First-principles data

| formula | symmetry | case | theory | remark | result |
|---|---|---|---|---|---|
| SrZn2Ga | No. 166 | - | HISS | - | average DOS within approximately ±0.2 eV of the Fermi level 0.417 states/eV per atom; avg. Fermi velocity v_F 7.222 10⁵ m/s; Hill shear modulus 23.09 GPa; Hill-averaged Young's modulus 58.71 GPa; VRH Poisson's ratio 0.272; longitudinal wave speed c_L in a polycrystal 3.796 km/s |
| BaAgAl3 | No. 107 | - | PET-OMAD-S (machine-learned potential) | without LO-TO splitting | maximum zone-center phonon frequency (no LO-TO splitting) 269 cm^-1 |
| Ca2Mg4Pd3Pt | No. 38 | - | PET-OMat-S (machine-learned potential) | - | Hill shear modulus 20.62 GPa; Hill-averaged Young's modulus 55.65 GPa; maximum zone-centre vibrational frequency of the computational cell 320.9 cm^-1; formation energy referenced to the I4/mmm phases of CaMg2Pt2 and CaMg2Pd2 0.636 meV per atom; VRH Poisson's ratio 0.350; longitudinal wave speed c_L in a polycrystal 4.064 km/s |
| potassium hexafluorotantalate | No. 225 | - | r²SCAN | doubtful | m_e* 8.00 m₀ |
| CuAl2-type Ta2Ni | I4/mcm | +1.5% biaxial strain in the (001) plane | PBEsol | without LO-TO splitting | maximum zone-center phonon frequency (no LO-TO splitting) 356 cm^-1 |
| Y3ScC2S2 | No. 156 | - | TPSS | doubtful: it includes the strain energy of another functional's geometry | ΔH_f -1.44 eV atom⁻¹ |
| ordered In0.25Ga0.75P0.25As0.75 | No. 38 | - | r²SCAN | - | volume 23.5 Å^3/atom |
| ordered ZrTa0.5Nb0.5Ge | No. 71 | (001) biaxial strain, ε = -1.5% | r²SCAN | - | average DOS within approximately ±0.2 eV of the Fermi level 0.434 states/eV per atom; energy relative to the unstrained structure 8.860 meV per atom; ⟨σ_∥⟩ (tension positive) -5.322 GPa |
| BaCaMg | No. 107 | - | PBEsol | - | bulk modulus K 17 GPa |
| AuPS2 | No. 8 | - | PET-MAD-S 1.6+D3(BJ) (machine-learned potential) | - | bulk modulus K 35 GPa |
| BaMg2Pb3S6 | No. 12 | - | PBEsol | - | bulk modulus K 57 GPa |
| ordered In0.6Ga0.2Al0.2Sb | No. 160 | shear strain of +3% between the [0001] and [1-100] directions | HSE06 | - | computed direct gap E_g,dir 0.304 eV; energy relative to the unstrained structure 2.163 meV per atom; stress in shear 0.706 GPa |